ZrCuSiP (#129), (100) surface, 3.6 Å thin film / DFT-PBEsol / density of states N(E) averaged over approximately EF ± 0.2 eV: 0.421 states/eV per atom
MgAl (#10), (001) surface, 22.7 Å thin film / DFT-PBE (remark: doubtful: it includes the strain energy of another functional's geometry) / E_surf: 0.65 J/m²
Hf3ZrSe8 (#12), two-dimensional (2D) nanosheet, 1L / rev-vdW-DF2 / cleavage energy: 0.32 J/m²
W3Mo2, thin (100)-oriented layer, approximately 13 Å thick, {211} in cubic notation, with tantalum replacing the outermost tungsten / r2SCAN+rVV10 / density of states N(E) averaged over approximately EF ± 0.2 eV: 0.652 states/eV per atom
Zn3SSeTe (#8), (010) surface, 8.2 Å thin film / PBE+D3(BJ) / ionization energy: 5.64 eV
MgSnN2 (#187) / DFT (LDA) (remark: doubtful: it includes the strain energy of another functional's geometry) / formation enthalpy: -0.40 eV/atom
ZrSn2S6, two-dimensional (2D) nanosheet / DFT-PBE / CBM depth below vacuum: 5.69 eV
Ba2LaNbO6 (#12), (010) surface, 9.2 Å thin film / DFT-PBE / calculated band gap: 2.10 eV